Simulation summary

Calculations on ZrAg3KSe2S2 (Cmm2) (+3% biaxial (001) strain at constant perpendicular cell length) with AM05 yield a hole mass (harmonic mean over directions) of 0.963 m_e.

With PBEsol+U, we obtain for Co2GdGe2 (I4/mmm) (+4.5% [001]/[100] shear strain) a density of states within about 0.4 eV of the Fermi level of 0.708 states/eV per atom and a largest spin moment on one atom of 6.936 μB.

With MACE-MPA-0 (machine-learned potential), we obtain for Zn2CdMgO4 (Pm) (+1% biaxial strain parallel to (010)) a volume of 13.5 Å³/atom.

With HSE, we obtain for In2Al4As5Sb (P3m1) (at 2 GPa) a calculated smallest direct gap of 1.307 eV.